Calculated properties

1. Pd2Au4In3, (001)-oriented slab, film thickness ~8 Å, plane indexed on the ordered lattice: BEEF-vdW E_vac − E_F 4.78 eV
2. Ga4NAs2Sb (I-42m, #121), (1 0 0) face, 8.3 Å thick: DFT-HSE06 (remark: doubtful: the cells may differ in a second way, such as a distortion that only some of them made, so their differences needn't come from the stated change) E_vac − E_F 4.48 eV
3. Ti2V2Ir (I4/mmm, #139), (1 1 0) face, 8.6 Å thick: DFT-r2SCAN E_vac − E_F 4.55 eV
4. Pd2CuIn4 (R-3m), (10-11) surface, 3.6 Å film: DFT-r2SCAN E_vac − E_F 4.02 eV
5. Sc2RuIr (Fm-3m, #225), (1 1 0) face, 9.0 Å thick: DFT-PBEsol E_vac − E_F 4.21 eV
6. Sc3RhGa2 (P4/mmm, #123), (1 1 0) face, 7.0 Å thick: optB88-vdW E_vac − E_F 3.64 eV
7. PdNiGe (P-62m, #189), (10-10) face, 21.5 Å thick: r²SCAN+rVV10 E_vac − E_F 4.73 eV
8. AgCu3, (110)-oriented slab, film thickness ~8 Å, {100}-oriented with respect to the parent cubic axes, Rh in place of the outermost Ag: DFT-HSE06 E_vac − E_F 4.52 eV
9. RhIn2 (Fm-3m, #225), (1 1 0) face, 11.1 Å thick: optB88-vdW E_vac − E_F 4.49 eV
10. SrPd2Al (Pmmn), (010) surface, 3.4 Å film: mBEEF E_vac − E_F 4.13 eV
11. Y2PdGa (Fm-3m, #225), (1 1 0) face, 12.4 Å thick: DFT (LDA) E_vac − E_F 3.64 eV
12. Fe5Si (Cmmm, #65), (0 1 0) face, 11.8 Å thick: N12 E_vac − E_F 4.77 eV